DFT results

- V₂Re₇ (space group No. 164): HSE06 hybrid DFT computed band gap 0.00 eV
- In2CuSb (space group Amm2): DFT (PBEsol) computed band gap 0.00 eV
- Sc8AsP5S2 (space group Immm): MS1 density of states within about 0.4 eV of the Fermi level 0.230 states/eV per atom
- In₂BSbAs₂ (space group No. 44), ε_[100] = +1%, uniaxial: DFT-LDA computed band gap 0.00 eV